Calculated properties

Formula	Space group	System	Functional	Frequency at which the normalised accumulated lattice thermal conductivity reaches 50% [cm⁻¹]	Frequency at which the normalised accumulated lattice thermal conductivity reaches 90% [cm⁻¹]
Co2Si	Pnma	calculated at 300 K	r²SCAN	97	234
AgCrSnS4	Imma	calculated at 600 K	r²SCAN	38	142
ZnGa2O4	Imma	calculated at 300 K	r²SCAN	67	166
BaRhRuO6	P312	calculated at 600 K	r²SCAN	67	278
YBiO3	R-3	at 300 K	r²SCAN	40	237
RbCr3S5	C2/m	at 600 K	r²SCAN	89	191
FeSO3	R-3	calculated at 300 K	r²SCAN+U	54	144
Ba3Bi2FeO9	P-3m1	calculated at 300 K	r²SCAN+U	78	266
AuGaO2	R-3m	calculated at 300 K	r²SCAN	79	212
SrTa2O6	C2/m	calculated at 300 K	r²SCAN	56	238
Na4CdP2	R-3m	calculated at 300 K	r²SCAN+rVV10	44	151
CaMg4S5	C2/m	calculated at 600 K	r²SCAN	99	243